First-principles data

Ag₂PdO₂ in Immm by r2SCAN -> average electron effective mass 0.56 mₑ
LiSiON in P3m1 by r2SCAN -> average electron effective mass 0.59 mₑ
Mn₂PbAs₂ in P3̄m1 by r2SCAN+rVV10 -> average electron effective mass 0.47 mₑ
Cu₂WSe₄ in I4̄2m by r2SCAN -> average electron effective mass 1.88 mₑ
Tl₂PtTiS₄ in I4/mcm by PBE -> average electron effective mass 0.33 mₑ
Sr3SnS4 in Fmm2 by r2SCAN -> average electron effective mass 0.41 mₑ
CsGaTe2 in I-4m2 by r2SCAN+rVV10 -> average electron effective mass 0.20 mₑ
RuAsP in P2/m by r2SCAN -> average electron effective mass 0.72 mₑ
KMnSb in Cmcm by r2SCAN+rVV10 -> average electron effective mass 1.45 mₑ
TlReO4 in I41/a by r2SCAN -> average electron effective mass 1.45 mₑ
YZr2TaO8 in P2/c by r2SCAN -> average electron effective mass 2.03 mₑ
Pb₂TeO₅ in C2/c by r2SCAN -> average electron effective mass 0.50 mₑ
BaSb₂O₄ in C2/m by r2SCAN -> average electron effective mass 1.51 mₑ
CsSnCl3 in R-3c by r2SCAN+rVV10 -> average electron effective mass 0.39 mₑ
3R-MoTe2 in R3m by r2SCAN+D4 -> average electron effective mass 0.71 mₑ
InGaS₃ in R3m by r2SCAN -> average electron effective mass 0.21 mₑ
orthorhombic perovskite LaCrO₃ by r2SCAN -> average electron effective mass 1.03 mₑ
chalcopyrite ZnSiP₂ in I4̄2d by r2SCAN -> average electron effective mass 0.36 mₑ; vs measured: electron mass = 0.11 m_e (300 K, Hall effect)
GaSi3P in R3m by r2SCAN -> average electron effective mass 0.34 mₑ
Zn₂SeCl₂ in P4̄m2 by r2SCAN+rVV10 -> average electron effective mass 0.30 mₑ
YAlGeO5 in Pbam by r2SCAN -> average electron effective mass 0.52 mₑ
TlHS in Cmc2₁ by r2SCAN -> average electron effective mass 0.36 mₑ
AgScSe₂ in R3̄m by r2SCAN -> average electron effective mass 1.24 mₑ
Pb₂InNbO₆ in Cm by r2SCAN -> average electron effective mass 0.50 mₑ
Mg₂Sn(CN₂)N₂ in P3̄m1 by r2SCAN -> average electron effective mass 0.40 mₑ
InAl₂N₃ in Cmc2₁ by r2SCAN+rVV10 -> average electron effective mass 0.28 mₑ
SrCdSi2O6 in C2/c by r2SCAN -> average electron effective mass 0.43 mₑ
Ga₂GeS₄ in P3̄m1 by r2SCAN+rVV10 -> average electron effective mass 0.35 mₑ
AgYTe₂ in P3m1 by r2SCAN -> average electron effective mass 0.72 mₑ
Ca2SeS in R-3m by r2SCAN -> average electron effective mass 0.42 mₑ
NaAuF₂ in R3̄m by r2SCAN -> average electron effective mass 1.04 mₑ
LaAcO₂Te in I4mm by r2SCAN -> average electron effective mass 0.67 mₑ